First-principles data

With HSE06-D3(BJ)//r2SCAN+rVV10, we obtain for the reaction H(g) + Cl* → HCl(g) (abstraction by a radical) at a surface Ge atom on (2×1) phase of Cl-covered Ge(001) (periodic surface cell, 2.56 nm²) (remark: not checked against measurements) an adsorption energy before reaction (negative if bound) of -0.02 eV, a reaction energy after desorption of the gaseous product, relative to the separated reactants of -0.86 eV, a pre-desorption reaction energy, from separated reactants to adsorbed products of -1.14 eV and a desorption energy of the gaseous product of 0.28 eV. With HSE06 on r2SCAN+rVV10 geometries, we obtain for magnesium-doped HfO2, antipolar orthorhombic phase (Pbca), 3.12% of cation sites doped, 1.56% of oxygen sites vacant as compensation (in-plane cell vectors of the polar phase's (111) plane scaled by +3% biaxial strain, own orientation of lowest energy, one special quasi-random Hf31MgO63 cell) (remark: not checked against measurements) a theoretical electronic band gap (counting any defect levels) of 5.60 eV.